Computed values

Li2CaSiO4 (lithium calcium orthosilicate) (Pc, No. 7); PBEsol; max. thickness-shear k²: 35.8 %; maximum effective transverse piezoelectric coefficient e31,f: 1.33 C m⁻²; max. harvester FoM e31,f²/ε: 19.0 GPa
SrCdZnO3 (Cc); PBEsol; max. thickness-shear k²: 48.5 %; maximum effective transverse piezoelectric coefficient e31,f: 2.56 C m⁻²; max. harvester FoM e31,f²/ε: 41.6 GPa